Calculated properties

gas-phase proton-transfer reaction SiH(CH3)3 + HBr → SiHBr(CH3)2 + CH4 by PW6B95-D3(BJ)//ωB97X-D3(BJ) (remark: the same calculation in ωB97M-V missed its lab check on activation energies) => activation enthalpy at 298 K (from separated reactants, singlet path) 129.9 kJ/mol
MoF6 on N(CH3)2-covered, Si-terminated Mo3Si(110) (N(CH3)2 coverage 3.0 nm⁻²), slab area 1.35 × 10⁻¹⁴ cm² per cell by optB88-vdW//rev-vdW-DF2 (remark: the same calculation in rev-vdW-DF2 missed its lab check on clean surfaces; the layer rearranges into a higher form than its reference, and a lower one may exist) => adsorption energy (negative if bound) -2.25 eV, change in adsorption energy from the clean surface (positive if weaker) -0.03 eV
an extra Sb atom in amorphous Ta40W35Si25, relaxed from the largest voids, mean over sites by r2SCAN (remark: a learned potential made the glass) => Bader charge of Sb (at rest) -0.66 e, Bader volume of Sb (at rest) 21.0 Å³, magnetic moment of Sb (at rest) 0 μB, distance from Sb to its nearest atom (at rest) 2.62 Å
reactant complex of the gas-phase oxidative addition Ir(Me-amd)(CO) + SiH2Cl2 → Ir(Me-amd)(SiH2Cl)Cl(CO), singlet; Me-amd: N,N'-dimethylacetamidinate by PBE0-D3(BJ)//ωB97X-D3(BJ) (remark: not checked against measurements) => enthalpy at 298 K relative to the separated reactants -20.6 kJ/mol
diamond cubic Si (Fd-3m), Au on Si's site next to Te on Si's site, charge 0, spin 1/2, about Cs symmetry, nucleus: Si with 4 Si at 2.36 to 2.37 Å, 3.81 Å from the atom with the most spin, mean of 2 alike by PBEsol on HSE06 geometries => net spin on the atom (in its Voronoi cell) 0.041 electrons
diamond-cubic Ge, (C_Ge + S_Ge) complex, q = +1, S = 1/2, nearly C_3v, lattice parameters fixed at experimental values by PBEsol on HSE06 geometries => net spin on all the C atoms 0.36 electrons, net spin on all the Ge atoms 0.63 electrons, net spin on all the S atoms 0.02 electrons
amorphous oxide with a metal composition of In:Ga:Zn = 1:4:1, O atom (neighbours Ga at 1.89 Å (which has 5 O), Ga at 2.01 Å (6 O), In at 2.22 Å (5 O)), quenched, defect-free, sample ID 2, 1 eV broadening applied, energy calibrant: measured ZnO peak by r2SCAN with half a core hole (remark: not checked against measurements; a learned potential made the glass) => peak cross-section of the O K-edge absorption (1st of 3 peaks) 1.02 Mb, peak cross-section of the O K-edge absorption (2nd of 3 peaks) 0.96 Mb, peak cross-section of the O K-edge absorption (3rd of 3 peaks) 1.01 Mb
thermal ALD of ruthenium films on the Ru(10-11) substrate by sequential exposures to [Ru(acac)3] and HCOOH, doses: 10 Pa for 2 s then 100 Pa for 10 s, with 5 s purges, acac: acetylacetonate by a mean-field microkinetic model on r2SCAN+rVV10//rev-vdW-DF2 (worse than guessing on published processes) (remark: this model missed its lab check; the precursor already loosens a ligand as it lands; the model has no sink for the precursor's carbon, so any that stays limits growth; self-limited growth) => net Ru growth per cycle (400 °C) 1.6 atoms/nm²
(100)-(2×1) Si0.5Ge0.5 with one F on each dimer atom, etch step (*Ge)GeF3 + HF(g) → *GeH + GeF4(g) (HF breaking the last Ge-Ge back bond; once the site has reacted with 2 F2), periodic surface cell, 1.22 nm² in area by transition-state theory on r2SCAN+rVV10 (remark: this method missed its lab check on barriers; one random arrangement of the alloy) => log10 of the rate of crossing the barrier in s⁻¹ (from the gas at 1 Torr, per free site, 25 °C) -20.7, log10 of the rate of crossing the barrier in s⁻¹ (from the gas at 1 Torr, per free site, 250 °C) -10.8, log10 of the rate of crossing the barrier in s⁻¹ (from the gas at 1 Torr, per free site, 600 °C) -5.5, log10 of the rate constant of crossing the barrier in s⁻¹ (from the adsorbed state, 25 °C) -18.5, log10 of the rate constant of crossing the barrier in s⁻¹ (from the adsorbed state, 250 °C) -5.4, log10 of the rate constant of crossing the barrier in s⁻¹ (from the adsorbed state, 600 °C) 1.6
gas-phase proton-transfer reaction Ta(CH3)2Cl3 + HCl → Ta(CH3)Cl4 + CH4 by PW6B95-D3(BJ)//ωB97X-D3(BJ) (remark: the same calculation in ωB97M-V missed its lab check on transition metals' reaction enthalpies) => reaction enthalpy at 298 K -146.3 kJ/mol
alpha-GaN, (Ca_Ga + Be_i) complex, charge +1, C1 but nearly Cs symmetry, atom: the defect's Be, with 3 N and 5 Ga as neighbours by r2SCAN (remark: further local modes may be missing) => single-atom (Einstein) wavenumber (stiffest axis, with all other atoms held) 876 cm-1, single-atom (Einstein) wavenumber (middle axis, with all other atoms held) 707 cm-1, single-atom (Einstein) wavenumber (softest axis, with all other atoms held) 513 cm-1
the aqueous cleavage of the Si-N bond of SiF3-N(SiH3)2 (a cluster model of silicon nitride) by OH⁻, 6 further explicit waters, etchant at 1 mol/L, associative path by r2SCAN-D4/SMD//B3LYP-D4 (remark: this method missed its lab check; in ωB97M-V/SMD it lies below a neighboring minimum, so is no barrier from that side) => Gibbs energy of the second transition state relative to the separated reactants (Si-O forms, 25 °C) -31.3 kJ/mol, Gibbs energy of the fourth transition state relative to the separated reactants (Si-N breaks, 25 °C) -58.1 kJ/mol